{"formula": "Co5Ni4", "sg": "No. 139", "xc": "PET-OMat-S (machine-learned potential)", "C44 [GPa]": 138.7, "isotropic Poisson ratio (VRH)": 0.273, "vL (polycrystal) [km/s]": 5.855, "vt (polycrystal) [km/s]": 3.272, "Debye temperature derived from elastic moduli [K]": 490.9}
{"formula": "Ta3Ru3GeSi2", "sg": "P-62m", "xc": "SevenNet-0 (machine-learned potential)", "C44 [GPa]": 34.02, "isotropic Poisson ratio (VRH)": 0.433, "vL (polycrystal) [km/s]": 4.784, "vt (polycrystal) [km/s]": 1.643, "Debye temperature derived from elastic moduli [K]": 224.2}